{"formula": "Hf(NEtMe)4 adsorbed on bare W(110)", "case": "coverage 0.67 per nm², intact", "xc": "r²SCAN+rVV10", "min. d(C–W), adsorbate C to surface W [Å]": 2.73, "min. d(N–W), adsorbate N to surface W [Å]": 2.28, "min. d(H–W), adsorbate H to surface W [Å]": 2.11, "largest Hf-N bond length change upon adsorption [Å]": 0.135, "largest C-N bond length change upon adsorption [Å]": 0.040, "largest C-H bond length change upon adsorption [Å]": 0.035}